Simulation summary

DFT-r2SCAN run on Zr₂CN (C2/c, no. 15) finished: elastic tensor component C11 = 491 GPa, elastic tensor component C12 = 142 GPa, elastic tensor component C13 = 112 GPa, elastic tensor component C22 = 490 GPa, elastic tensor component C23 = 115 GPa, elastic tensor component C33 = 506 GPa
DFT-r2SCAN run on Rb₂H₇P₃O₉ (P-1, no. 2) finished: elastic tensor component C24 = -1.5 GPa, elastic tensor component C25 = -3.6 GPa, elastic tensor component C26 = 2.7 GPa, elastic tensor component C34 = 0.0 GPa, elastic tensor component C35 = -3.9 GPa, elastic tensor component C36 = 0.9 GPa
r2SCAN+rVV10 run on C₁₀H₃Br₂Cl₂IN₂ (P1, no. 1) finished: elastic tensor component C24 = 0.1 GPa, elastic tensor component C25 = -0.3 GPa, elastic tensor component C26 = -4.7 GPa, elastic tensor component C34 = 0.5 GPa, elastic tensor component C35 = 0.5 GPa, elastic tensor component C36 = -0.3 GPa
r2SCAN+rVV10 run on Sr7Sb3N2 (I4/mmm) finished: elastic tensor component C11 = 86.7 GPa, elastic tensor component C12 = 26.4 GPa, elastic tensor component C13 = 26.0 GPa, elastic tensor component C33 = 86.9 GPa, elastic tensor component C44 = 24.9 GPa, elastic tensor component C66 = 33.2 GPa
r2SCAN+rVV10 run on Ba₂Ca₃Bi₄ (P2₁/c, no. 14) finished: elastic tensor component C11 = 58.4 GPa, elastic tensor component C12 = 22.4 GPa, elastic tensor component C13 = 22.8 GPa, elastic tensor component C22 = 55.1 GPa, elastic tensor component C23 = 16.5 GPa, elastic tensor component C33 = 62.1 GPa
r2SCAN+U run on K₂Ni(H₂P₂O₇)₂·2H₂O (P-1, no. 2) finished: elastic tensor component C24 = 3.9 GPa, elastic tensor component C25 = 3.1 GPa, elastic tensor component C26 = -1.1 GPa, elastic tensor component C34 = 6.3 GPa, elastic tensor component C35 = 4.7 GPa, elastic tensor component C36 = 0.8 GPa
DFT-r2SCAN run on LiBrO4·H2O (C2/c) finished: elastic tensor component C11 = 49.7 GPa, elastic tensor component C12 = 18.8 GPa, elastic tensor component C13 = 11.5 GPa, elastic tensor component C22 = 62.3 GPa, elastic tensor component C23 = 16.1 GPa, elastic tensor component C33 = 48.4 GPa
r2SCAN+U run on fredrikssonite (Mg₂MnO₂(BO₃)) finished: elastic tensor component C44 = 42.5 GPa, elastic tensor component C55 = 27.1 GPa, elastic tensor component C66 = 127 GPa
DFT-r2SCAN run on Mn₄Al₃ (C2/m, no. 12) finished: elastic tensor component C44 = 74.1 GPa, elastic tensor component C55 = 54.8 GPa, elastic tensor component C66 = 105 GPa, elastic tensor component C15 = 18.3 GPa, elastic tensor component C25 = -10.4 GPa, elastic tensor component C35 = -8.7 GPa
DFT-r2SCAN run on neodymium hydroxide (P6₃/m, no. 176) finished: elastic tensor component C11 = 105 GPa, elastic tensor component C12 = 43.0 GPa, elastic tensor component C13 = 52.7 GPa, elastic tensor component C33 = 161 GPa, elastic tensor component C44 = 17.8 GPa
r2SCAN+rVV10 run on BaPTe₃ (P2₁/c, no. 14) finished: elastic tensor component C11 = 36.2 GPa, elastic tensor component C12 = 21.9 GPa, elastic tensor component C13 = 23.3 GPa, elastic tensor component C22 = 31.7 GPa, elastic tensor component C23 = 21.4 GPa, elastic tensor component C33 = 37.0 GPa
DFT-r2SCAN run on SrIrF₆·2H₂O (P2₁/c, no. 14) finished: elastic tensor component C44 = 18.8 GPa, elastic tensor component C55 = 13.5 GPa, elastic tensor component C66 = 9.4 GPa, elastic tensor component C15 = 0.0 GPa, elastic tensor component C25 = -1.2 GPa, elastic tensor component C35 = 5.8 GPa
r2SCAN+rVV10 run on Ba2PtAuN (P4/mmm) finished: elastic tensor component C11 = 104 GPa, elastic tensor component C12 = 28.9 GPa, elastic tensor component C13 = 40.5 GPa, elastic tensor component C33 = 246 GPa, elastic tensor component C44 = 21.4 GPa, elastic tensor component C66 = 19.2 GPa
DFT-r2SCAN run on AgZnMn4Se8 (F-43m) finished: elastic tensor component C11 = 79.1 GPa, elastic tensor component C12 = 60.5 GPa, elastic tensor component C44 = 28.5 GPa
r2SCAN+rVV10 run on LaZrTe₃ (C2/m, no. 12) finished: elastic tensor component C11 = 86.6 GPa, elastic tensor component C12 = 27.8 GPa, elastic tensor component C13 = 27.9 GPa, elastic tensor component C22 = 86.6 GPa, elastic tensor component C23 = 37.6 GPa, elastic tensor component C33 = 80.9 GPa
DFT-r2SCAN run on Y2Zn2Al (P4/mbm) finished: elastic tensor component C11 = 114 GPa, elastic tensor component C12 = 23.5 GPa, elastic tensor component C13 = 60.0 GPa, elastic tensor component C33 = 106 GPa, elastic tensor component C44 = 53.2 GPa, elastic tensor component C66 = 37.5 GPa